Simulation summary

With r2SCAN meta-GGA, we obtain for Pb2YSbO6 (C2) a volumetric mass density of 8.21 g/cm³ and a crystal binding energy relative to isolated atoms of 4.97 eV per atom. With r2SCAN meta-GGA, we obtain for Ir3Cu3Ga8 (R-3m) (no spin) a volumetric mass density of 10.61 g/cm³, a crystal binding energy relative to isolated atoms of 4.22 eV per atom and a density of states at the Fermi level of 0.44 per eV per atom.